Calculated properties

RPBE on rescaled r2SCAN geometries predicts that the substitutional Ti-Ti pair on Cu sites in Cu (copper) [Fm-3m] (108-site supercell, 2.71 Å apart, on lattice sites 2.53 Å apart, sharing 4 host neighbours, parallel moments) (remark: the same calculation in r2SCAN missed its lab check on indium's pairs in Cu and Ag; the interaction reaches far, so further shells and periodic images may matter) has an Eb (positive if bound) of -0.034 eV.
r2SCAN+rVV10 predicts that wurtzite AlN co-doped with Be (12.5% of cation sites) and Si (12.5% of cation sites) (stress-free, one Al36Be6Si6N48 SQS, homogeneous ferroelectric reversal along the path through the layered-hexagonal nonpolar reference) has a V‡ per cation site of 18.68 Å^3, a c/a ratio at the transition state of 1.288 and a theoretical band-gap energy (at the transition state) of 3.50 eV.
CCSD(T)//ωB97X-D3(BJ) gives gaseous InMe2(OH) (name: hydroxodimethylindium) (remark: not checked against measurements) a vertical IE of 9.68 eV, an adiabatic ionization energy (AIE) of 8.70 eV, an adiabatic electron affinity Eea of 0.44 eV and a first VDE of the corresponding monoanion of 1.22 eV.
scalar-relativistic PBE0 gives an isolated pair of neutral Na and Br atoms (lowest electronic state found, head-on collision, by centre-of-mass energy) (remark: not checked against measurements) a distance of closest approach r0 at E = 1 eV of 1.753 Å, a distance of closest approach r0 at E = 3 eV of 1.666 Å, a distance of closest approach r0 at E = 10 eV of 1.474 Å, a distance of closest approach r0 at E = 30 eV of 1.201 Å, a distance of closest approach r0 at E = 100 eV of 0.902 Å and a distance of closest approach r0 at E = 300 eV of 0.682 Å.
transition-state theory on ωB97M-V//r2SCAN+rVV10 predicts that the reaction Mo(CO)6 → Mo(CO)5* + CO on amorphous InGaZnO4 film surface with an areal OH density of 6.9/nm² (in-plane cell area 1.16 nm², pressure of the gas 10 Pa) (remark: r2SCAN+rVV10 missed its lab check on sticking probabilities; one patch of a glass that a learned potential made; the slab has a lower form) has a common logarithm of the net per-site reaction rate in s⁻¹ at 150 °C, competition from other reactions ignored of -5.2, a common logarithm of the net per-site reaction rate in s⁻¹ at 250 °C, competition from other reactions ignored of -4.3, a common logarithm of the net per-site reaction rate in s⁻¹ at 350 °C, competition from other reactions ignored of -3.6 and a common logarithm of the net per-site reaction rate in s⁻¹ at 450 °C, competition from other reactions ignored of -3.1.
r2SCAN ΔSCF gives the F(O) defect in corundum (alumina) (charge -1, atom: Al with 4 O at 1.86 to 2.42 Å and 1 F at 1.91 Å, 1.5 Å from the defect) (remark: such values missed their lab check, which had only other elements) an Al 2p core-level shift relative to the perfect crystal of -1.01 eV, an initial-state Al 2p binding-energy shift with respect to the pristine crystal of -0.38 eV and a ΔEB(Al 2p) due to final-state effects (vs. the pristine host) of -0.63 eV.
PBE0-D3(BJ)//ωB97X-D3(BJ) predicts that the gas-phase ion-pair formation e⁻ + OsS → Os⁺ + S⁻ + e⁻ (remark: not checked against measurements; includes a large, rough spin-orbit shift) has a thermodynamic threshold energy at 0 K of 10.29 eV.
optB88-vdW//rev-vdW-DF2 predicts that Al(CH3CH(CH2)CH3)2(CH2CHCH2) adsorbed on Al/Co-terminated CoAl(110) (remark: the same calculation in rev-vdW-DF2 missed its lab check; a bond is so stretched that an adsorbate may be little more than its pieces; the program warned about an electronic state; some starts fell apart, so it may be short-lived) has an adsorption energy E_ads (negative = bound) of -3.05 eV and a reaction energy of formation from solid aluminum, gaseous CH4 and gaseous H2 of 5.19 eV.
r2SCAN+rVV10 predicts that HexSH adsorbed on Ru(0001), with a quarter layer of O in hcp hollows (2×2) (molecular adsorption, coverage 0.99 nm⁻²) has an E_def(surface) of 0.06 eV, an adsorbate contribution to the deformation energy of 0.09 eV, an interaction energy between the distorted adsorbate and distorted surface of -2.36 eV and a nonlocal correlation contribution to the adsorption energy (dispersion) of -0.76 eV.
TASK gives Mg on In's site with added H near the interface of amorphous HfO2 on amorphous In3GaZn2O8 (3.2 Å into the amorphous In3GaZn2O8 from interface 1) (remark: one site in one model; one charge is only metastable; the glass itself may hold the carrier; the same calculation in HSE06 missed its lab check) a trap energy ET − EV for the +2/0 transition, with respect to the a-In3GaZn2O8 valence band of -0.28 eV.
transition-state theory with Eckart tunneling on r2SCAN-D4//ωB97X-D3(BJ) predicts that the gas-phase ligand exchange Pt(MeCp)(CH3)3 + AlH3 → PtH(CH3)3 + AlH2(MeCp) (remark: not checked against measurements; the pair may be trapped as a complex) has a base-10 logarithm of the limiting high-pressure rate constant k∞ in cm³ molecule⁻¹ s⁻¹ at 100 °C of -16.8, a base-10 logarithm of the limiting high-pressure rate constant k∞ in cm³ molecule⁻¹ s⁻¹ at 200 °C of -14.7, a base-10 logarithm of the limiting high-pressure rate constant k∞ in cm³ molecule⁻¹ s⁻¹ at 300 °C of -14.0 and a base-10 logarithm of the limiting high-pressure rate constant k∞ in cm³ molecule⁻¹ s⁻¹ at 400 °C of -13.9.
LC-ωPBE-D3(BJ)/SMD//B3LYP-D4 predicts that the aqueous Sn(OH)3-OSn(OH)3 + F⁻ reaction (Sn–O cleavage, SnO2 cluster model) (6 additional explicit H₂O, etchant at 1 mol L⁻¹, path starting with binding of the new group at the metal center) (remark: this method missed its lab check; the change with temperature is unreliable; rough, as its top isn't a saddle; a lower path may exist; the metal has fewer neighbors than in many solids, so may react far more easily than its film; the metal may hold too few waters; ωB97M-V's barriers on metals are below measured ones; forms with a further bridge, which can be much lower, were left out) has a log10 of the Eyring rate constant per bond (s⁻¹) at 80 °C and 1 M etchant of 1.1.